First-principles data

diffusion of the pair of substitutional La and a vacancy on Hf sites in bulk monoclinic HfO2, charge -5 / DFT-HSE06 (remark: the same calculation in r2SCAN missed its lab check; no finite-size charge correction) / diffusion barrier: 3.56 eV
MgCp2 adsorbed on Si(111), with one Cl on each top Si atom, molecularly adsorbed at 0.87 per nm² / RPBE-D3//r2SCAN+rVV10 (remark: not checked against measurements) / adsorption energy (negative if bound): -0.39 eV
polar orthorhombic (Pca21) HfO2 with Er on 6.25% of the cation sites and compensating vacancies on 1.56% of the O sites, (001) film at 0% biaxial strain, one quasi-random Hf30Er2O63 cell, uniform polarization reversal with oxygen crossing the cation planes, through Pbcm / DFT (LDA) (remark: not checked against measurements) / ferroelectric switching energy barrier: 165.5 meV per formula unit / ΔE between final and initial polarization states, E<sub>final</sub> − E<sub>initial</sub>, with dopants kept on their original sites: 2.6 meV per formula unit / spontaneous polarisation along c, taken as half the switched charge: 66.9 μC cm⁻²
the reaction NiCl2* + Si* → NiCl* + SiCl* on Ni/Si-terminated NiSi(111) precovered with 2.6 Si per nm², 1.16 nm² cell / rev-vdW-DF2 (remark: this method missed its lab check on clean surfaces' barriers) / change in apparent activation energy relative to the clean surface, both measured from the gas phase: 1.22 eV